Hg2GeSiAs4 (I-4, No. 82), +1% strain applied along the [001] axis; GGA-PBEsol (remark: without LO-TO splitting); highest-frequency Γ mode without LO–TO splitting 359 cm⁻¹